Ni3Sn-type LaAl3 (P63/mmc) was studied in r²SCAN, where its rms displacement along one axis at 0 K (La) equals 0.035 Å and its rms displacement along one axis at 0 K (Al) equals 0.055 Å.
Within r²SCAN, Ba3PdAl10O20 (C2/m) is found to have a rms displacement along one axis at 0 K (Ba) of 0.038 Å, a rms displacement along one axis at 0 K (Pd) of 0.028 Å, a rms displacement along one axis at 0 K (Al) of 0.043 Å and a rms displacement along one axis at 0 K (O) of 0.055 Å.
Within r²SCAN, CaHfS3O12 (#161) is found to have a rms displacement along one axis at 0 K (Ca) of 0.049 Å, a rms displacement along one axis at 0 K (Hf) of 0.030 Å, a rms displacement along one axis at 0 K (S) of 0.044 Å and a rms displacement along one axis at 0 K (O) of 0.072 Å.
Within r²SCAN, monoclinic ScBiO3 is found to have a rms displacement along one axis at 0 K (Bi) of 0.032 Å, a rms displacement along one axis at 0 K (Sc) of 0.041 Å and a rms displacement along one axis at 0 K (O) of 0.060 Å.
La5Ge2C2 (Pbam) was studied in r²SCAN, where its rms displacement along one axis at 0 K (La) equals 0.038 Å, its rms displacement along one axis at 0 K (Ge) equals 0.046 Å and its rms displacement along one axis at 0 K (C) equals 0.066 Å.
Dy4Na5Si4O16F (#82) was studied in r²SCAN, where its rms displacement along one axis at 0 K (Na) equals 0.069 Å, its rms displacement along one axis at 0 K (Dy) equals 0.030 Å, its rms displacement along one axis at 0 K (Si) equals 0.040 Å, its rms displacement along one axis at 0 K (O) equals 0.057 Å and its rms displacement along one axis at 0 K (F) equals 0.062 Å.
Al3Ru2 (#139) was studied in r²SCAN, where its rms displacement along one axis at 0 K (Ru) equals 0.032 Å and its rms displacement along one axis at 0 K (Al) equals 0.047 Å.
Al2BeS4 (#121) was studied in r²SCAN, where its rms displacement along one axis at 0 K (Be) equals 0.069 Å, its rms displacement along one axis at 0 K (Al) equals 0.051 Å and its rms displacement along one axis at 0 K (S) equals 0.051 Å.
Within r²SCAN+rVV10, Bi3Sr5 (#193) is found to have a rms displacement along one axis at 0 K (Sr) of 0.049 Å and a rms displacement along one axis at 0 K (Bi) of 0.037 Å.
Within r²SCAN, CuBaSF (#129) is found to have a rms displacement along one axis at 0 K (Ba) of 0.037 Å, a rms displacement along one axis at 0 K (Cu) of 0.061 Å, a rms displacement along one axis at 0 K (S) of 0.054 Å and a rms displacement along one axis at 0 K (F) of 0.064 Å.
MgSrBaSb2 (#36) was studied in r²SCAN+rVV10, where its rms displacement along one axis at 0 K (Ba) equals 0.044 Å, its rms displacement along one axis at 0 K (Sr) equals 0.045 Å, its rms displacement along one axis at 0 K (Mg) equals 0.062 Å and its rms displacement along one axis at 0 K (Sb) equals 0.041 Å.
Within r²SCAN, PdLa2CaO6 (#14) is found to have a rms displacement along one axis at 0 K (Ca) of 0.043 Å, a rms displacement along one axis at 0 K (La) of 0.034 Å, a rms displacement along one axis at 0 K (Pd) of 0.029 Å and a rms displacement along one axis at 0 K (O) of 0.059 Å.
CrNbS5 (P21/m) was studied in r²SCAN+rVV10, where its rms displacement along one axis at 0 K (Cr) equals 0.045 Å, its rms displacement along one axis at 0 K (Nb) equals 0.034 Å and its rms displacement along one axis at 0 K (S) equals 0.049 Å.
ordered MnSe1.5S0.5 (#6) was studied in r²SCAN+rVV10, where its rms displacement along one axis at 0 K (Mn) equals 0.043 Å, its rms displacement along one axis at 0 K (Se) equals 0.042 Å and its rms displacement along one axis at 0 K (S) equals 0.051 Å.
Within r²SCAN, MgCu2O4 (#88) is found to have a rms displacement along one axis at 0 K (Cu) of 0.036 Å, a rms displacement along one axis at 0 K (Mg) of 0.059 Å and a rms displacement along one axis at 0 K (O) of 0.053 Å.
Within r²SCAN, ordered In1.5Ga0.5O3 (#206) is found to have a rms displacement along one axis at 0 K (In) of 0.032 Å, a rms displacement along one axis at 0 K (Ga) of 0.037 Å and a rms displacement along one axis at 0 K (O) of 0.053 Å.
VMgCuO4 (#63) was studied in r²SCAN, where its rms displacement along one axis at 0 K (Cu) equals 0.059 Å, its rms displacement along one axis at 0 K (Mg) equals 0.052 Å, its rms displacement along one axis at 0 K (V) equals 0.038 Å and its rms displacement along one axis at 0 K (O) equals 0.057 Å.
Within r²SCAN, AlZnON (#26) is found to have a rms displacement along one axis at 0 K (Zn) of 0.041 Å, a rms displacement along one axis at 0 K (Al) of 0.043 Å, a rms displacement along one axis at 0 K (O) of 0.051 Å and a rms displacement along one axis at 0 K (N) of 0.050 Å.
Y3K4SbSe8 (#166) was studied in r²SCAN+rVV10, where its rms displacement along one axis at 0 K (K) equals 0.061 Å, its rms displacement along one axis at 0 K (Y) equals 0.041 Å, its rms displacement along one axis at 0 K (Sb) equals 0.041 Å and its rms displacement along one axis at 0 K (Se) equals 0.044 Å.
LuCsSe2 (#166) was studied in r²SCAN+rVV10, where its rms displacement along one axis at 0 K (Cs) equals 0.046 Å, its rms displacement along one axis at 0 K (Lu) equals 0.035 Å and its rms displacement along one axis at 0 K (Se) equals 0.042 Å.
Within r²SCAN, BiAlCo2Nb2 (#122) is found to have a rms displacement along one axis at 0 K (Nb) of 0.033 Å, a rms displacement along one axis at 0 K (Co) of 0.037 Å, a rms displacement along one axis at 0 K (Al) of 0.048 Å and a rms displacement along one axis at 0 K (Bi) of 0.028 Å.
Within r²SCAN, A-site-ordered perovskite Ru4Cu3LaO12 is found to have a rms displacement along one axis at 0 K (La) of 0.033 Å, a rms displacement along one axis at 0 K (Cu) of 0.037 Å, a rms displacement along one axis at 0 K (Ru) of 0.029 Å and a rms displacement along one axis at 0 K (O) of 0.055 Å.
AuMg2Ca (#63) was studied in r²SCAN, where its rms displacement along one axis at 0 K (Ca) equals 0.057 Å, its rms displacement along one axis at 0 K (Mg) equals 0.062 Å and its rms displacement along one axis at 0 K (Au) equals 0.037 Å.
Within r²SCAN, ZrNbP3O12 (#161) is found to have a rms displacement along one axis at 0 K (Zr) of 0.034 Å, a rms displacement along one axis at 0 K (Nb) of 0.032 Å, a rms displacement along one axis at 0 K (P) of 0.040 Å and a rms displacement along one axis at 0 K (O) of 0.064 Å.
hexagonal V5Si3 was studied in r²SCAN, where its rms displacement along one axis at 0 K (V) equals 0.039 Å and its rms displacement along one axis at 0 K (Si) equals 0.045 Å.
VCl3 (#2) was studied in r²SCAN+U+rVV10, where its rms displacement along one axis at 0 K (V) equals 0.046 Å and its rms displacement along one axis at 0 K (Cl) equals 0.058 Å.
Within r²SCAN, Ba3SiO5 (#140) is found to have a rms displacement along one axis at 0 K (Ba) of 0.038 Å, a rms displacement along one axis at 0 K (Si) of 0.043 Å and a rms displacement along one axis at 0 K (O) of 0.067 Å.
Within r²SCAN, In3AuO6 (#2) is found to have a rms displacement along one axis at 0 K (Au) of 0.027 Å, a rms displacement along one axis at 0 K (In) of 0.033 Å and a rms displacement along one axis at 0 K (O) of 0.054 Å.
Within r²SCAN+rVV10, ordered HfSe0.5S1.5 (#164) is found to have a rms displacement along one axis at 0 K (Hf) of 0.035 Å, a rms displacement along one axis at 0 K (Se) of 0.040 Å and a rms displacement along one axis at 0 K (S) of 0.049 Å.
Bi2O3 (#14) was studied in r²SCAN, where its rms displacement along one axis at 0 K (Bi) equals 0.034 Å and its rms displacement along one axis at 0 K (O) equals 0.064 Å.
BiCa4NTe (#63) was studied in r²SCAN+rVV10, where its rms displacement along one axis at 0 K (Ca) equals 0.052 Å, its rms displacement along one axis at 0 K (Bi) equals 0.034 Å, its rms displacement along one axis at 0 K (N) equals 0.059 Å and its rms displacement along one axis at 0 K (Te) equals 0.040 Å.
Ba6TeS5 (#12) was studied in r²SCAN+rVV10, where its rms displacement along one axis at 0 K (Ba) equals 0.040 Å, its rms displacement along one axis at 0 K (Te) equals 0.040 Å and its rms displacement along one axis at 0 K (S) equals 0.058 Å.